[GFN1-xTB (tight binding)] Mo1 S6 W2, free-standing 2D crystal, +4.8% uniaxial strain along a shortest lattice vector, other dimensions held: electron effective mass m* = 0.44 m0
[PBE] ScAlO3 (space group C2/m), -2.25% biaxial strain in the (001) plane (remark: doubtful): electron effective mass m* = 1.37 m0
[PBEsol] Ge2 Mg1 O6 Zn1 (space group R3, rhombohedral): electron effective mass m* = 0.28 m0
[r2SCAN] Al4 As1 P3 (space group R3m, rhombohedral): electron effective mass m* = 0.33 m0
[PBEsol] NaCuS (space group P4/nmm): electron effective mass m* = 0.11 m0
[LAK] Ge1 O4 Si1 (space group Pnc2, orthorhombic): electron effective mass m* = 0.33 m0
[PBEsol] Mg4 O8 Si1 Ti1 (space group P3m1, trigonal) (remark: doubtful): electron effective mass m* = 7.53 m0
[PBE] HfO2 (hafnium dioxide) (space group P42/nmc, tetragonal) (remark: doubtful: the result may have an error that comes from the set-up or the analysis): electron effective mass m* = 0.87 m0
[LDA] Hg1 S2 Se2 Zn3 (space group Cm, monoclinic): electron effective mass m* = 0.06 m0
[PBE+D3(BJ)] Ga1 In3 O6 (space group R3, rhombohedral): electron effective mass m* = 0.16 m0
[BLYP] Al1 In3 O6 (space group R3, rhombohedral): electron effective mass m* = 0.23 m0
[PBEsol] Ga1 In1 N2 (space group Cm, monoclinic) (remark: doubtful): electron effective mass m* = 0.10 m0